Simulation summary

| crystal | symmetry | functional | E_g (r2SCAN+SOC) [eV] |
|---|---|---|---|
| In₂SiF₆ | #225 | r2SCAN with spin–orbit coupling | 4.06 |
| HgGaAlSe₂S₂ | #5 | r2SCAN with spin–orbit coupling | 1.79 |